Calculated properties

Calculations on a freestanding 0.76-nm-thick (110)-oriented thin film of Cu (#225) (6 atomic layers, with 5.5 O atoms/nm² adsorbed in an ordered layer on the top face) with r²SCAN yield a vertical distance of oxygen above the slab's uppermost atom of 0.72 Å and a shortest O(ads)–Cu interatomic distance of 1.84 Å.
With binary-encounter-Bethe (BEB) theory on Hartree-Fock orbitals with an ωB97M-V threshold, we obtain for gaseous Si(NH2)2 (name: diamidosilicon) (remark: not checked against measurements) a total electron ionization cross section at 70 eV of 8.48 Å², a total electron ionization cross section at 100 eV of 8.13 Å², a total electron ionization cross section at 200 eV of 6.33 Å², a total electron ionization cross section at 500 eV of 3.67 Å² and a total electron ionization cross section at 1000 eV of 2.21 Å².
Calculations on the gas-phase dissociation MnBr(CO)2⁺ → MnBr(CO) + CO⁺ with ωB97M-V//ωB97X-D3(BJ) (remark: not checked against measurements) yield an E_diss at 0 K of 7.92 eV.
With r²SCAN+rVV10//rev-vdW-DF2, we obtain for cyclo[CH(SiCl)CHCHCHCH]* on Si-terminated RhSi(011) (MnP structure, b < a < c) (remark: the same calculation in rev-vdW-DF2 missed its lab check) a formation energy (gas-phase reference states: HCl, SiH₄, CH₄, H₂) of 3.49 eV.
With CCSD(T)//ωB97X-D3(BJ), we obtain for the gas-phase dissociative ionization e⁻ + Ga(OMe) → Ga⁺ + OCH3 + 2 e⁻ (remark: not checked against measurements) a minimum energy thermochemically required for the reaction at 0 K of 10.12 eV.
With r²SCAN+rVV10, we obtain for Rh(111) with a top layer of composition Rh0.75Ag0.25 (remark: the slab's magnetism may be an artefact; the added element's arrangement is assumed) a vacuum work function of 5.09 eV.
Calculations on N_O in amorphous In-Ga-Zn-O (In:Ga:Zn = 1:2:1) (at an O site originally bonded to Ga at 1.88 Å, Zn at 2.03 Å, Zn at 2.12 Å, In at 2.32 Å, Fermi level at the conduction band minimum, against ½N2 and ½O2) with HISS (remark: a learned potential made the glass; not checked against measurements, and a related check on crystals missed; one site in one model) yield an E_form, charge state +1 of 6.59 eV and an E_form, charge state -1 of 2.94 eV.
With r²SCAN, we obtain for an O atom (bonded to 1 In, 1 Ga and 1 Zn; to 1 In, 1 Ga and 2 Zn without the defect; 2.81 Å from the defect) at interstitial H (charge -1; as H on metal; nearest metals Ga at 1.6 Å, In at 2.5 Å, In at 2.5 Å, Zn at 2.6 Å and Ga at 2.6 Å) in low-density amorphous InGaZnO₄ (5.53 g/cm³) (remark: not checked against measurements; a learned potential made the glass; usually not the lowest form at this charge; without the cell's charged background, about 0.2 eV higher per unit of positive charge; with the core hole its sign may differ) an initial-state O 1s binding energy relative to the average for oxygen in the defect-free film of -0.28 eV and a ΔEB(O 1s, initial state) with respect to the same site in the defect-free cell of -0.46 eV.
Calculations on K on Si's site in zinc-blende GeSi (F-43m) with G0W0@r²SCAN + r²SCAN relaxation energies (remark: not converged with the cell's size; not checked against measurements) yield a (0/+1) defect level above the top of the valence band of 0.47 eV and an acceptor ionization energy (−1/0) of 0.82 eV.
Calculations on the reaction Cl* + H* → HCl(g) (recombinative desorption) at the two atoms of one dimer (Si-Cl and Si-H) on otherwise clean Si0.75Ge0.25(001)-2×1 (2.41 nm² cell) with r²SCAN+rVV10 (remark: not checked against measurements; one random arrangement of the alloy; the surface rearranged as it relaxed) yield an energy change of reaction, final state = separated products of 2.88 eV, a reaction energy to the adsorbed products, before desorption of 2.49 eV and a product desorption energy of 0.39 eV.
With r²SCAN-D4//ωB97X-D3(BJ), we obtain for the gas-phase dissociative ionization e⁻ + Si(NMe2)2 → Si(NMe2) + NMe2⁺ + 2 e⁻ (remark: not checked against measurements; a ground state's spin is unsure; the ion is taken intact, though it has a lower isomer) a minimum energy thermochemically required for the reaction at 0 K of 11.87 eV.
With PBE0-D3(BJ) on r²SCAN+rVV10 geometries, we obtain for the reaction Si-C + HF → Si-F + H-C of one molecule with one Si-C bond in amorphous SiOCN with 11% H (modelled as Si40O40N18C10H14) (at one 1.98 Å bond picked for a low transition state, with the attacked Si bonded to 2 O, 1 N and 1 C, and the leaving C to 2 H and 2 Si at angles of 97°, 109° and 140° to the bond) (remark: not checked against measurements; the glass is a bond-switching model) a pre-reactive complex energy relative to the separated reactants (free molecule and empty glass) of -0.52 eV.
With ωB97M-V//r²SCAN+rVV10, we obtain for the reaction Cl* + SiMe3(NMe2) → NMe2* + SiMe3Cl (SiMe3(NMe2) = (dimethylamino)trimethylsilane) on (101) face of α-cristobalite (SiO₂) bearing 4.9 chlorine atoms per square nanometer (1.63 nm² cell) (remark: r2SCAN+rVV10 missed its lab check on barriers) a ΔE‡ (from the adsorbed state) of 1.59 eV and a transition-state energy relative to the separated reactants of 1.13 eV.
Calculations on the reaction BuNH2 → C4H10N* + H* (by C-H scission; BuNH2 = butylamine) on Mo(110) (clean surface) (1.12 nm² cell, gas at 10 Pa) with transition-state theory on optB88-vdW//r²SCAN+rVV10 (remark: r2SCAN+rVV10 missed its lab check on sticking probabilities; assumes that the H is carried off) yield a common logarithm of the net per-site reaction rate in s⁻¹ at 150 °C, competition from other reactions ignored of 4.5, a common logarithm of the net per-site reaction rate in s⁻¹ at 250 °C, competition from other reactions ignored of 4.4, a common logarithm of the net per-site reaction rate in s⁻¹ at 350 °C, competition from other reactions ignored of 4.4 and a common logarithm of the net per-site reaction rate in s⁻¹ at 450 °C, competition from other reactions ignored of 4.3.
With r²SCAN with semicore states, we obtain for a Ga atom (bonded to 4 O at 1.80 to 1.90 Å) in amorphous Ga-Zn-O with Ga:Zn = 1:2 (defect-free, quenched sample 2) (remark: such values missed their lab check; a learned potential made the glass; the sign means little, as η is near 1) a C_Q(⁷¹Ga) of 15.3 MHz.
With PBEsol on HSE06 geometries, we obtain for a nearest-neighbor Si(Hf)–Oᵢ pair in monoclinic HfO₂ (charge +1, spin 1/2, about C1 symmetry, nucleus: O with 1 O at 1.32 Å, 1 Si at 1.83 Å and 1 Hf at 2.68 Å, part of the defect and with the most spin) a ¹⁷O Fermi contact term of -21.7 MHz, an electron–nuclear dipolar coupling constant T for ¹⁷O (A∥ = A_iso + 2T) of -79.3 MHz and an atomic spin population (Voronoi partitioning) of 0.441 electrons.
Calculations on gaseous CoCp(C2H4)⁺ (quartet, cation of: (cyclopentadienyl)(ethylene)cobalt) with PBE0-D3(BJ)//ωB97X-D3(BJ) (remark: the doublet is spin-contaminated, so the true gap may differ much) yield a relative electronic energy of the doublet state (quartet = 0) of 0.43 eV.
With harmonic transition-state theory on rev-vdW-DF2, we obtain for the reaction Al(N(CH3)2)2(Cp)* → Al(N(CH3)2)2* + (Cp)* on Al-terminated RuAl(100) (remark: this method missed its lab check on barriers) a 200 °C forward rate constant, log10(k/s⁻¹) of 9.7, a 300 °C forward rate constant, log10(k/s⁻¹) of 10.5, a 400 °C forward rate constant, log10(k/s⁻¹) of 11.1, a log10 of the site-normalized backward rate constant in s⁻¹ at unit coverages, 300 °C of 9.9 and a common logarithm of the reaction probability per molecule striking the surface from the gas at 300 °C of 0.0.
With ωB97M(2) with measured sublimation enthalpies, we obtain for the reaction IrH(PF3)4(g) + 23/3 NH3(g) → Ir(s) + 23/6 N2(g) + 4 PH3(g) + 12 HF(g) (remark: the same calculation in ωB97M-V missed its lab check) a ΔrH(298 K) of 12.65 eV.
Calculations on an O atom (neighbours Ga at 1.99 Å (which has 5 O), In at 2.11 Å (6 O), In at 2.15 Å (6 O), In at 2.24 Å (6 O)) in non-crystalline In–Ga–Zn oxide with [In]:[Ga]:[Zn] = 3:1:1 (defect-free, quenched sample 4, 1 eV broadening, energy scale calibrated to ZnO's measured peak) with LAK with a full core hole on r²SCAN geometries (remark: not checked against measurements; a learned potential made the glass) yield an O K-edge XANES peak height (absolute cross section, peak 1 of 2) of 1.31 Mb and an O K-edge XAS peak cross-section (peak 2 of 2) of 0.84 Mb.
With HSE06 (partly with r²SCAN force constants) + T-matrix and Boltzmann transport, we obtain for a Nb(Si) center in 4H-SiC (4H polytype, quasi-cubic (k) Si site, charge +1, no free-carrier scattering, 1e20 defects/cm³, averaged over directions) (remark: the same calculation in r2SCAN missed its lab check on dopants that give free carriers; the defect's scattering is probably a little low; from a small supercell, whose images affect the defect strongly) a phonon heat conductivity at a temperature of 200 K of 277 W m⁻¹ K⁻¹, a phonon heat conductivity at a temperature of 400 K of 135 W m⁻¹ K⁻¹ and a phonon heat conductivity at a temperature of 600 K of 93.4 W m⁻¹ K⁻¹.
Calculations on the gas-phase reaction W(NtBu)2(NEtMe)2 → W(NtBu)2(NEtMe) + NEtMe with PBE0-D3(BJ) (remark: not checked against measurements) yield a bond dissociation enthalpy (BDE) at 298 K of 344.0 kJ/mol and a reaction entropy change at 298 K, 1 bar of 209 J/(mol K).
Calculations on the gas-phase reaction [Sb(OH)3]2 → 2 Sb(OH)3 with a collision-limit estimate on PBE0-D3(BJ) (remark: not checked against measurements; at the collision or kT/h limit) yield a log₁₀ of the upper-bound high-pressure-limit rate coefficient in s⁻¹ at 200 °C of 13.0.
With transition-state theory on r²SCAN+rVV10, we obtain for MoO2Cl2 adsorbed on a full inhibitor layer of pyridine (bound by pyridine → C5H4N* + ½ H2; 4.5 per nm²) on pristine TiN(100) (1.78 nm² cell) (remark: not checked against measurements; the adsorbed precursor is ionized, so this holds only at about one per cell; with estimated vibrations) an Arrhenius Ea for molecular desorption at 400 °C of 1.07 eV, a log₁₀ of the Arrhenius prefactor for desorption of the intact molecule, in s⁻¹, at 400 °C of 16.4, a log10 of the molecular desorption rate constant in s⁻¹ at 250 °C of 6.1, a log10 of the molecular desorption rate constant in s⁻¹ at 400 °C of 8.5 and a log10 of the molecular desorption rate constant in s⁻¹ at 550 °C of 9.9.
With harmonic transition-state theory on optB88-vdW//rev-vdW-DF2, we obtain for the surface reaction CH₂C(CH₂)N(ads) → CH₂CN(ads) + CH₂(ads) on Ni/Si-terminated NiSi(111) with preadsorbed Si at a coverage of 13.0 nm⁻² (1.16 nm² cell) (remark: the same calculation in rev-vdW-DF2 missed its lab check on clean surfaces' barriers; the surface itself rearranges) a 200 °C forward rate constant, log10(k/s⁻¹) of -11.9, a 300 °C forward rate constant, log10(k/s⁻¹) of -7.5, a 400 °C forward rate constant, log10(k/s⁻¹) of -4.4 and a log10 of the site-normalized backward rate constant in s⁻¹ at unit coverages, 300 °C of -7.2.
With optB88-vdW//rev-vdW-DF2, we obtain for Si(CH3)2(OC(CF3)(CHC(CF3)(O))) adsorbed on Ru(0001) (remark: the same calculation in rev-vdW-DF2 missed its lab check) a formation energy referenced to gas-phase CH₄, SiH₄, H₂O, HF and H₂ of 6.28 eV.
Calculations on the gas-phase ion-pair formation e⁻ + TeH(iPr) → TeH⁻ + iPr⁺ + e⁻ with ωB97M-V//ωB97X-D3(BJ) (remark: not checked against measurements) yield a minimum energy thermochemically required for the reaction at 0 K of 7.28 eV.
Calculations on a Zn atom (bonded to 4 O; 2.47 Å from the defect) at interstitial H (charge +1; as a hydroxyl; nearest metals Zn at 2.3 Å, Zn at 2.3 Å, Zn at 2.5 Å, Zn at 2.5 Å and In at 2.6 Å) in amorphous In-Zn oxide (In:Zn = 1:3) with LAK on r²SCAN geometries (remark: such values missed their lab check; a learned potential made the glass) yield a ⁶⁷Zn C_Q of 16.0 MHz.
With LAK on r²SCAN geometries, we obtain for heavily phosphorus-doped Si₃Ge (P-4m2, doping concentration 2.5 × 10²⁰ cm⁻³, 2.08% of the Ge sublattice) (ordered alloy, periodic array of neutral dopants, at the undoped r2SCAN lattice, no spin-orbit coupling) (remark: not checked against measurements; the sampled k-points may miss some valleys) an EF relative to the CB edge (undoped host, equal number of excess electrons, jellium countercharge) of 0.225 eV.
With HSE, we obtain for a V(Si) center in β-Si₃N₄ (charge -3, spin 1/2, about Cs symmetry, nucleus: N with 3 Si at 1.72 to 1.78 Å, 2.83 Å from the atom with the most spin) a PAW-sphere p spin population of the atom of 0.009 electrons.
Calculations on the reaction [C3H9O3Si]* + HfCl4 → Cl* + [C3H9O3Si]HfCl3* at a full inhibitor layer of trimethoxy(phenyl)silane (bound by SiPh(OMe)3 → SiC9H13O3* + ½ H2; 1.3 per nm²) on bare W(110) (1.48 nm² cell, gas at 10 Pa) with transition-state theory on rev-vdW-DF2//r²SCAN+rVV10 (remark: not checked against measurements; a lower path may exist; from a constrained structure, not a true saddle; the top may be a constrained point on the way into the layer; with estimated vibrations) yield a log10(k/s⁻¹) from the adsorbed state at 250 °C of 7.4.
With HSE, we obtain for defect complex of an oxygen vacancy and an added hydrogen atom near the a-HfO₂/a-InGa₃Zn₂O₈ heterointerface (1.4 Å into the amorphous InGa3Zn2O8 from interface 1) (remark: one site in one model; the passivant doesn't stay bonded at the defect) a net magnetic moment (spin only) in charge state +2 of 1 μB, a distance from the H atom to its nearest bonded neighbor, O, in the +2 charge state of 0.965 Å, a partial charge of the hydrogen atom from intrinsic atomic orbitals, charge state +2 of 0.38 e and a maximum Hirshfeld spin moment on a single atom (Ga), charge state +2 of 0.30 μB.